Simulation summary

| Compound | Case | Theory | Remark | TS energy vs. gas-phase reactant [eV] |
|---|---|---|---|---|
| the reaction HCOOH* → HCO* + OH* on Rh(111) precovered with 3.0 CH2CHCH2 per nm² | 1.01 nm² cell | optB88-vdW//rev-vdW-DF2 | the same calculation in rev-vdW-DF2 missed its lab check on clean surfaces' barriers; any barrier to entering the layer is left out | -0.35 |
| reaction Mo(PhEt)2* → Mo(cyclo[C(CHCH3)CHCHCHCHCH])(PhEt)* + H* on Mo(110) precovered with 0.6 PhEt per nm² | 1.75 nm² cell, PhEt: ethylbenzene | RPBE//rev-vdW-DF2 | any barrier to entering the layer is left out | 0.93 |